Relaxed structures from a DFT study of SiHCl2 adsorbed on Si-terminated TaSi2(10-12) precovered with 7.9 CH3O per nm²

They can include metastable forms and reference structures, such as a clean host or a free molecule. Learned potentials proposed many of the starting structures, and made any amorphous part.

A slab (C12Cl2H37O12Si61Ta27), relaxed in rev-vdW-DF2 with the first 45 atoms held:
151
Lattice="14.3049 0 0 -4.6427 10.6756 0 0 0 25" pbc="T T F"
Si 10.787 1.638 6
Si 6.519 2.264 6.038
Si -0.298 5.197 6
Si 9.74 5.822 6.038
Si 2.923 8.755 6
Si -1.344 9.381 6.038
Si 13.721 0.529 6.488
Si 2.636 4.087 6.488
Si 5.857 7.646 6.488
Ta 8.317 0.564 6.88
Si 4.068 1.101 6.86
Ta 11.538 4.123 6.88
Si 7.289 4.66 6.86
Ta 0.454 7.681 6.88
Si 10.509 8.218 6.86
Ta 0.257 3.004 7.31
Ta 3.478 6.563 7.31
Ta 6.698 10.121 7.31
Ta 1.67 0.107 7.74
Ta 4.891 3.665 7.74
Ta 8.112 7.224 7.74
Si 9.069 3.049 7.759
Si -2.015 6.607 7.759
Si 1.205 10.166 7.759
Si 12.182 1.921 8.132
Si 1.098 5.48 8.132
Si 4.319 9.038 8.132
Si 6.761 2.045 8.581
Si 2.493 2.671 8.62
Si 9.981 5.604 8.581
Si 5.714 6.229 8.62
Si -1.103 9.162 8.581
Si 8.935 9.788 8.62
Si 9.695 0.936 9.069
Si -1.389 4.494 9.069
Si 1.831 8.053 9.069
Si 0.042 1.508 9.442
Si 3.263 5.067 9.442
Si 6.483 8.625 9.442
Ta 4.291 0.971 9.461
Ta 7.512 4.53 9.461
Ta 10.733 8.088 9.461
Ta 10.536 3.411 9.891
Ta -0.548 6.97 9.891
Ta 2.672 10.528 9.891
Ta 11.946 0.516 10.316
Ta 0.856 4.077 10.293
Ta 4.087 7.663 10.292
Si -2.843 10.54 10.284
Si 5.068 3.486 10.36
Si 8.268 6.989 10.356
Si 8.152 2.332 10.729
Si 11.391 5.847 10.737
Si 0.312 9.431 10.672
Si 5.95 6.017 11.122
Si 2.674 2.455 11.2
Si 12.755 3.068 11.172
Si 9.138 9.535 11.205
Si 4.913 10.214 11.19
Si 1.698 6.605 11.269
Si -2.18 8.478 11.644
Si 5.682 1.379 11.701
Si 8.935 4.864 11.744
Ta 0.29 1.386 11.968
Ta 6.682 8.51 11.988
Si 10.256 1.937 12.137
Si 2.49 8.97 12.113
Ta 3.539 4.984 12.22
Si -0.798 5.536 12.153
Ta 3.292 0.224 12.321
Ta 9.819 7.333 12.482
Ta 6.546 3.891 12.571
Ta 7.897 0.861 12.822
Si 0.891 3.894 12.849
Ta 0.037 7.991 12.835
Si 12.255 0.711 12.868
Ta 11.219 4.353 12.946
Si 4.335 7.447 12.881
Si 4.122 2.647 13.14
Si 7.385 6.36 13.214
Si -3.723 9.821 13.168
Si 0.934 10.29 13.398
Si -2.31 6.893 13.73
O 7.152 9.933 13.737
Si -1.107 2.781 13.821
Si 4.511 9.563 13.848
O 3.437 1.48 14.248
Si 2.001 5.496 14.187
Si 8.331 2.945 14.284
O 8.69 6.825 14.332
H 6.458 3.876 14.4
Si 4.958 4.855 14.42
O 1.282 7.04 14.479
O 9.937 3.648 14.642
O 6.381 0.429 14.659
O -1.28 7.945 14.665
O 11.848 5.637 14.912
H 8.7 9.419 15.031
H 1.664 0.884 15.094
C 7.613 9.594 15.064
H 2.166 8.771 15.184
C 2.447 1.626 15.293
H 10.742 1.822 15.266
H 2.015 2.632 15.293
O -0.603 2.68 15.437
H 7.081 8.692 15.381
H -1.17 9.857 15.425
O 4.752 9.33 15.489
C 10.613 2.851 15.649
H -0.548 5.153 15.647
C 1.817 7.811 15.576
O 1.895 4.8 15.684
C 9.049 6.638 15.705
C -1.596 8.881 15.694
H 7.376 10.423 15.742
H 11.589 3.292 15.835
H 9.563 5.679 15.836
Cl 5.453 6.494 15.773
H -2.688 8.985 15.8
O 7.883 2.766 15.908
H -0.215 0.716 16.03
C -1.532 5.482 16.004
H 2.682 7.305 16.029
H 9.732 7.457 15.983
C 6.027 0.49 16.054
H 4.946 0.651 16.141
H 8.865 0.574 16.162
Cl 4.6 3.581 16.151
H 2.927 1.435 16.264
H 8.14 6.683 16.321
H 1.028 7.963 16.328
C -0.556 1.687 16.429
H 6.56 1.335 16.493
H -1.439 6.437 16.537
C 4.618 10.29 16.527
H 10.024 2.815 16.571
H 7.189 4.617 16.602
H 1.668 10.23 16.559
H -1.927 4.734 16.704
H -1.163 8.539 16.651
H 12.758 1.54 16.903
C 7.75 3.733 16.936
H 5.6 10.46 17.004
C 1.845 5.09 17.062
H 0.15 2.009 17.214
H 8.736 4.064 17.313
H 1.015 5.776 17.303
H 3.938 9.886 17.296
H 2.794 5.525 17.416
H 1.682 4.143 17.6
H 7.195 3.277 17.771

A slab (C12Cl2H37O12Si61Ta27), relaxed in rev-vdW-DF2 with the first 45 atoms held:
151
Lattice="14.3049 0 0 -4.6427 10.6756 0 0 0 25" pbc="T T F"
Si 10.787 1.638 6
Si 6.519 2.264 6.038
Si -0.298 5.197 6
Si 9.74 5.822 6.038
Si 2.923 8.755 6
Si -1.344 9.381 6.038
Si 13.721 0.529 6.488
Si 2.636 4.087 6.488
Si 5.857 7.646 6.488
Ta 8.317 0.564 6.88
Si 4.068 1.101 6.86
Ta 11.538 4.123 6.88
Si 7.289 4.66 6.86
Ta 0.454 7.681 6.88
Si 10.509 8.218 6.86
Ta 0.257 3.004 7.31
Ta 3.478 6.563 7.31
Ta 6.698 10.121 7.31
Ta 1.67 0.107 7.74
Ta 4.891 3.665 7.74
Ta 8.112 7.224 7.74
Si 9.069 3.049 7.759
Si -2.015 6.607 7.759
Si 1.205 10.166 7.759
Si 12.182 1.921 8.132
Si 1.098 5.48 8.132
Si 4.319 9.038 8.132
Si 6.761 2.045 8.581
Si 2.493 2.671 8.62
Si 9.981 5.604 8.581
Si 5.714 6.229 8.62
Si -1.103 9.162 8.581
Si 8.935 9.788 8.62
Si 9.695 0.936 9.069
Si -1.389 4.494 9.069
Si 1.831 8.053 9.069
Si 0.042 1.508 9.442
Si 3.263 5.067 9.442
Si 6.483 8.625 9.442
Ta 4.291 0.971 9.461
Ta 7.512 4.53 9.461
Ta 10.733 8.088 9.461
Ta 10.536 3.411 9.891
Ta -0.548 6.97 9.891
Ta 2.672 10.528 9.891
Ta 11.972 0.485 10.299
Si 5.049 3.476 10.34
Ta 0.869 4.07 10.314
Si 8.263 7.002 10.337
Ta 4.086 7.665 10.302
Si -2.828 10.536 10.317
Si 8.16 2.321 10.685
Si 11.404 5.896 10.673
Si 0.319 9.429 10.66
Si 5.932 6.031 11.114
Si 2.665 2.421 11.184
Si 12.762 3.087 11.202
Si 4.92 10.214 11.177
Si 1.698 6.606 11.263
Si 9.165 9.518 11.273
Si 5.679 1.36 11.679
Si 8.883 4.883 11.707
Si -2.228 8.453 11.758
Ta 0.259 1.402 11.971
Ta 6.7 8.509 11.991
Si -0.745 5.512 12.128
Si 2.514 8.987 12.108
Si 10.278 1.935 12.193
Ta 3.524 4.992 12.272
Ta 3.324 0.2 12.367
Ta 9.789 7.246 12.435
Ta 6.512 3.859 12.477
Ta 7.897 0.863 12.768
Ta 11.156 4.438 12.754
Ta 0.068 7.998 12.779
Si 12.173 0.723 12.857
Si 0.891 3.92 12.909
Si 4.35 7.444 12.913
Si 4.138 2.668 13.087
Si 7.37 6.335 13.195
Si -3.596 9.931 13.234
Si 0.946 10.286 13.406
Si 8.764 3.145 13.621
Si -2.183 6.751 13.664
O 7.222 9.915 13.707
Si 4.447 9.549 13.892
Si -0.771 2.35 14.111
Si 1.971 5.514 14.247
O 3.578 1.52 14.251
H 6.367 3.595 14.289
O 8.679 6.726 14.324
Si 5.078 4.863 14.404
O 12.312 3.545 14.479
O 1.206 7.077 14.504
O 6.47 0.481 14.587
O -3.978 9.277 14.743
H 1.742 1.162 15.1
C 7.386 9.778 15.14
O 9.212 3.684 15.15
H 2.027 8.867 15.155
C 2.663 1.696 15.346
O -2.243 6.718 15.36
H 6.962 8.808 15.418
H 8.451 9.814 15.373
H 2.447 2.759 15.498
C 1.883 7.848 15.522
O -0.455 1.733 15.625
O 4.496 9.796 15.55
H 6.843 10.593 15.64
Cl 5.587 6.563 15.74
C 8.899 6.599 15.739
H 2.876 7.418 15.722
O 1.85 4.89 15.799
C 11.976 3.814 15.864
H 11.164 4.54 15.876
H 9.963 6.401 15.908
H -2.285 9.666 15.909
C 6.294 0.555 16.007
C -3.364 9.464 16.009
H 8.281 5.786 16.134
H -0.798 8.009 16.131
Cl 4.814 3.687 16.244
H 8.618 7.545 16.227
H 5.376 0.012 16.288
H 3.129 1.281 16.253
H 6.189 1.607 16.294
H 11.652 2.882 16.346
H -0.432 6.264 16.283
C -1.239 7.013 16.31
H 8.928 1.999 16.359
C 8.762 3.091 16.365
H -1.457 4.234 16.378
H 1.287 7.862 16.445
H 7.163 0.104 16.502
H 7.689 3.294 16.524
H -3.843 10.302 16.541
H -3.498 8.545 16.594
H 0.456 3.263 16.73
C 0.035 2.257 16.854
C 4.661 9.339 16.877
C 2.189 5.267 17.126
H 3.973 8.515 17.123
H 5.688 8.987 17.064
H 0.825 1.591 17.235
H 9.329 3.538 17.197
H 3.147 5.805 17.178
H -1.7 7.009 17.313
H -0.776 2.284 17.601
H 1.39 5.887 17.568
H 4.457 10.185 17.556
H 2.293 4.349 17.724

A slab (C12Cl2H37O12Si61Ta27), relaxed in rev-vdW-DF2 with the first 45 atoms held:
151
Lattice="14.3049 0 0 -4.6427 10.6756 0 0 0 25" pbc="T T F"
Si 10.787 1.638 6
Si 6.519 2.264 6.038
Si -0.298 5.197 6
Si 9.74 5.822 6.038
Si 2.923 8.755 6
Si -1.344 9.381 6.038
Si 13.721 0.529 6.488
Si 2.636 4.087 6.488
Si 5.857 7.646 6.488
Ta 8.317 0.564 6.88
Si 4.068 1.101 6.86
Ta 11.538 4.123 6.88
Si 7.289 4.66 6.86
Ta 0.454 7.681 6.88
Si 10.509 8.218 6.86
Ta 0.257 3.004 7.31
Ta 3.478 6.563 7.31
Ta 6.698 10.121 7.31
Ta 1.67 0.107 7.74
Ta 4.891 3.665 7.74
Ta 8.112 7.224 7.74
Si 9.069 3.049 7.759
Si -2.015 6.607 7.759
Si 1.205 10.166 7.759
Si 12.182 1.921 8.132
Si 1.098 5.48 8.132
Si 4.319 9.038 8.132
Si 6.761 2.045 8.581
Si 2.493 2.671 8.62
Si 9.981 5.604 8.581
Si 5.714 6.229 8.62
Si -1.103 9.162 8.581
Si 8.935 9.788 8.62
Si 9.695 0.936 9.069
Si -1.389 4.494 9.069
Si 1.831 8.053 9.069
Si 0.042 1.508 9.442
Si 3.263 5.067 9.442
Si 6.483 8.625 9.442
Ta 4.291 0.971 9.461
Ta 7.512 4.53 9.461
Ta 10.733 8.088 9.461
Ta 10.536 3.411 9.891
Ta -0.548 6.97 9.891
Ta 2.672 10.528 9.891
Si 5.066 3.473 10.345
Ta 0.877 4.083 10.305
Si 8.282 7.032 10.35
Ta 4.088 7.659 10.292
Si -2.84 10.553 10.329
Ta 11.958 0.496 10.354
Si 8.175 2.29 10.704
Si 11.414 5.892 10.695
Si 0.328 9.421 10.665
Si 5.922 5.991 11.118
Si 4.871 10.179 11.137
Si 2.681 2.427 11.199
Si 12.741 3.047 11.257
Si 1.703 6.611 11.261
Si 9.098 9.563 11.408
Si 8.918 4.942 11.596
Si 5.753 1.357 11.729
Si -2.239 8.466 11.739
Ta 6.645 8.463 11.948
Ta 0.306 1.465 11.981
Si 10.288 1.999 12.062
Si -0.746 5.49 12.141
Si 2.542 9.007 12.123
Ta 3.537 4.986 12.231
Ta 3.35 0.199 12.379
Ta 6.58 3.873 12.517
Ta 9.811 7.259 12.516
Ta 11.127 4.434 12.801
Ta 0.052 8.01 12.787
Ta 8.027 0.902 12.923
Si 0.899 3.88 12.903
Si 4.321 7.449 12.882
Si 11.345 0.118 13.037
Si 4.173 2.67 13.09
Si 7.358 6.349 13.204
Si -3.632 10.009 13.244
Si 0.987 10.291 13.426
Si 8.891 3.423 13.653
Si -2.117 6.781 13.713
Si 4.718 9.531 13.903
O 3.615 1.5 14.236
Si 13.415 2.027 14.185
Si 1.979 5.488 14.215
H 6.496 3.611 14.324
O 8.664 6.707 14.344
Si 5.093 4.825 14.394
O 12.181 0.662 14.536
O 12.249 3.338 14.456
O 1.227 7.042 14.494
O 8.876 2.001 14.734
O 10.154 9.331 14.712
O 6.349 0.388 14.756
H 1.817 1.071 15.139
H 2.217 8.783 15.054
C 2.721 1.64 15.357
O -2.207 6.416 15.379
H 7.359 9.465 15.425
H 2.463 2.693 15.504
C 1.928 7.822 15.486
H 10.682 3.962 15.644
O 4.615 9.711 15.572
O -0.199 1.871 15.686
C 8.915 6.29 15.696
Cl 5.632 6.523 15.696
H -2.318 9.322 15.733
C 7.52 10.508 15.732
C 11.638 3.438 15.766
O 1.982 4.871 15.767
H 9.998 6.21 15.843
H 2.854 7.311 15.788
H 8.424 5.321 15.883
C -3.406 9.314 15.927
C 5.903 0.215 16.111
C 8.38 2.109 16.071
H 7.361 2.527 16.086
H 0.356 10.259 16.123
H 11.452 2.435 16.175
Cl 4.866 3.637 16.231
H 8.489 10.611 16.224
H 3.227 1.25 16.253
H -0.393 5.961 16.295
H -0.822 7.697 16.271
H 11.348 0.179 16.379
H 12.276 4.023 16.437
C -1.23 6.674 16.369
H 8.483 7.043 16.375
H 1.281 7.971 16.363
H 8.389 1.109 16.517
H 5.665 1.198 16.537
H 10.645 8.4 16.481
H -3.663 10.196 16.539
H 9.045 2.773 16.648
H 0.112 3.682 16.668
H 2.049 10.403 16.704
C 0.05 2.603 16.864
C 4.793 9.207 16.877
H 5.804 8.8 17.037
C 2.255 5.262 17.1
H 4.071 8.408 17.11
H 3.232 5.761 17.194
H 1.015 2.278 17.285
H -1.703 6.577 17.362
H 1.464 5.926 17.491
H -0.735 2.408 17.617
H 4.636 10.037 17.589
H 2.288 4.353 17.719

A slab (C12H36O12Si60Ta27), relaxed in rev-vdW-DF2 with the first 45 atoms held:
147
Lattice="14.3049 0 0 -4.6427 10.6756 0 0 0 25" pbc="T T F"
Si 10.787 1.638 6
Si 6.519 2.264 6.038
Si -0.298 5.197 6
Si 9.74 5.822 6.038
Si 2.923 8.755 6
Si -1.344 9.381 6.038
Si 13.721 0.529 6.488
Si 2.636 4.087 6.488
Si 5.857 7.646 6.488
Ta 8.317 0.564 6.88
Si 4.068 1.101 6.86
Ta 11.538 4.123 6.88
Si 7.289 4.66 6.86
Ta 0.454 7.681 6.88
Si 10.509 8.218 6.86
Ta 0.257 3.004 7.31
Ta 3.478 6.563 7.31
Ta 6.698 10.121 7.31
Ta 1.67 0.107 7.74
Ta 4.891 3.665 7.74
Ta 8.112 7.224 7.74
Si 9.069 3.049 7.759
Si -2.015 6.607 7.759
Si 1.205 10.166 7.759
Si 12.182 1.921 8.132
Si 1.098 5.48 8.132
Si 4.319 9.038 8.132
Si 6.761 2.045 8.581
Si 2.493 2.671 8.62
Si 9.981 5.604 8.581
Si 5.714 6.229 8.62
Si -1.103 9.162 8.581
Si 8.935 9.788 8.62
Si 9.695 0.936 9.069
Si -1.389 4.494 9.069
Si 1.831 8.053 9.069
Si 0.042 1.508 9.442
Si 3.263 5.067 9.442
Si 6.483 8.625 9.442
Ta 4.291 0.971 9.461
Ta 7.512 4.53 9.461
Ta 10.733 8.088 9.461
Ta 10.536 3.411 9.891
Ta -0.548 6.97 9.891
Ta 2.672 10.528 9.891
Ta 11.946 0.516 10.317
Si 5.062 3.454 10.287
Ta 0.856 4.077 10.325
Ta 4.077 7.657 10.284
Si -2.831 10.553 10.3
Si 8.277 7.007 10.358
Si 8.164 2.327 10.713
Si 11.39 5.851 10.743
Si 0.31 9.44 10.688
Si 5.93 6.045 11.135
Si 2.699 2.489 11.237
Si 12.747 3.077 11.19
Si 9.15 9.548 11.221
Si 4.923 10.222 11.199
Si 1.681 6.616 11.261
Si 5.678 1.396 11.7
Si 8.949 4.907 11.704
Si -2.176 8.507 11.663
Ta 0.306 1.426 11.991
Ta 3.547 4.991 11.981
Ta 6.687 8.505 12.012
Si 2.51 8.966 12.129
Si 10.249 1.947 12.18
Si -0.806 5.544 12.155
Ta 6.579 3.859 12.333
Ta 3.309 0.267 12.35
Ta 9.8 7.349 12.498
Ta 0.045 7.988 12.847
Si 12.262 0.682 12.851
Ta 7.899 0.885 12.857
Si 4.377 7.326 12.883
Si 0.865 3.954 12.962
Ta 11.209 4.358 12.963
Si 4.244 2.833 13.112
Si -3.697 9.853 13.201
Si 7.296 6.253 13.268
Si 0.94 10.297 13.41
Si -2.324 6.912 13.736
O 7.201 9.911 13.744
Si 4.546 9.489 13.779
Si -1.17 2.735 13.861
Si 2.262 5.509 14.096
Si 8.223 3.116 14.209
O 3.658 1.654 14.267
O 8.663 6.804 14.322
O 1.345 6.952 14.489
O 9.834 3.726 14.626
O 6.484 0.394 14.655
O -1.262 7.94 14.673
O 11.849 5.64 14.907
H 1.869 2.385 15.047
H 8.721 9.44 15.084
C 7.635 9.618 15.088
H 2.11 8.733 15.232
C 2.802 1.908 15.384
H 7.093 8.729 15.424
O 4.78 9.1 15.416
H 10.646 2.013 15.502
O -0.859 2.505 15.519
H 5.517 3.453 15.535
O 2.777 5.029 15.621
H -0.507 5.868 15.645
C 1.782 7.757 15.608
H 0.174 0.693 15.681
C 8.963 6.593 15.705
H -2.604 9.145 15.713
H -0.9 9.704 15.665
H 7.384 10.474 15.728
C 10.382 3.046 15.783
O 7.601 3.337 15.781
C -1.55 8.821 15.755
H 2.564 0.944 15.854
H 6.317 4.982 15.917
H 9.436 5.616 15.856
C 6.185 0.617 16.038
C -1.488 5.495 15.966
H 9.651 7.391 16.027
H 9.102 0.369 16.125
H 5.224 1.141 16.128
H 3.319 2.567 16.098
H 11.278 3.574 16.104
C 6.344 3.896 16.118
H 2.633 7.282 16.115
H -1.388 4.439 16.236
C -0.284 1.482 16.304
H 8.028 6.653 16.287
H 0.94 7.88 16.306
H 1.064 4.117 16.413
H 6.979 1.237 16.465
C 4.651 10.019 16.488
H 9.633 3.043 16.587
H 1.486 10.329 16.569
C 1.912 4.753 16.718
H -1.356 8.31 16.714
H -1.839 6.074 16.838
H 13.25 1.027 16.951
H 0.492 1.912 16.961
H 3.818 9.71 17.142
H 5.576 10.018 17.091
H 6.166 3.722 17.192
H 1.51 5.677 17.166
H 2.498 4.23 17.49
